DFT-PBEsol gives MgAgAuY (F-43m, no. 216) an average DOS within approximately ±0.2 eV of the Fermi level of 0.626 states/eV per atom, an average band velocity magnitude at EF of 5.900 10⁵ m/s, a G_VRH of 20.85 GPa, an E_Hill of 57.81 GPa, a C11 of 109.4 GPa and a C12 of 72.87 GPa.
SevenNet-0 (machine-learned potential) predicts that In2Ba3O5Se (P4/mmm, no. 123) (remark: without LO-TO splitting) has a highest phonon wavenumber at q = 0 (without LO–TO splitting) of 625 cm^-1.
DFT-r2SCAN predicts that Pd2In4MgSr (Immm, no. 71) has a mass per unit volume of 7.042 g cm⁻³, a mean distance to the closest neighbouring atom of 2.747 angstrom, an a-axis length of 4.371 angstrom, a length of lattice vector b of 8.032 angstrom, a lattice constant c of 10.53 angstrom and an average nearest-neighbor distance around Mg (CN = 2) of 2.551 angstrom.
DFT-PBEsol gives BiPb2SbSe5 (Cm, no. 8) (remark: doubtful: the gap is so narrow that the bands may be crossed or inverted) a calculated minimum direct band gap of 0.334 eV.
DFT-PBEsol gives BaZn2Si2 (I4/mmm) a phonon-limited basal-plane resistivity at room temperature of 18.90 μΩ-cm, a c-axis electron-phonon resistivity at room temperature of 29.82 μΩ-cm, a total EPC strength λ of 0.296 and a mean free path le of conduction electrons at room temperature of 12.40 nm.
DFT-r2SCAN predicts that Hg7PbSSe7 (P3m1, no. 156) has a calculated band gap of 0.00 eV.
DFT-r2SCAN gives VSiSb (P4/nmm, no. 129) an average DOS within approximately ±0.2 eV of the Fermi level of 0.201 states/eV per atom, a directionally averaged bare plasma frequency of 1.899 eV, a basal-plane Drude plasma energy ħω_p of 1.986 eV, a Drude plasma frequency for light polarized along c of 1.711 eV, a product of resistivity and electron mean free path, averaged over directions of 51.64 10⁻¹⁶ Ω m² and a (ρλ)_ab of 45.43 10⁻¹⁶ Ω m².
PET-MAD-S 1.6 (machine-learned potential) predicts that B7P2As3Sb2 (R3m, no. 160) (biaxially strained by +1.2% in the (11-20) plane) has a strain energy Es of 4.114 meV/atom and a mean in-plane stress (negative in compression) of 3.800 GPa.
DFT-PBEsol gives VTa3CN3 (P3m1) an electrical resistivity at 300 K of 26.5 μΩ-cm.
DFT-PBEsol predicts that Ta2WZn (P4/mmm) has an atomic volume of 16.1 Å³ per atom.
SevenNet-l3i5 (machine-learned potential) gives ZnTiZr (P4/mmm, no. 123) a lowest zone-centre optic mode frequency (negative when imaginary) of 77.66 cm^-1.
DFT-PBEsol gives PtV3Hf2 (R-3m, no. 166) a lowest zone-centre optic mode frequency (negative when imaginary) of 112.1 cm^-1.